BiTiLa₂O₆ [P4/mmm, No. 123] by GGA-PBE → density 6.944 g/cm3, average nearest-neighbor distance ⟨d_NN⟩ 2.200 angstrom, cell parameter a 5.918 angstrom, c-axis lattice parameter 4.306 angstrom, ⟨d_NN⟩ (Bi site, 6-fold coordination) 2.224 angstrom
Cs2FCl [P4/mbm] by rSCAN → atomic volume 32.0 Å³/atom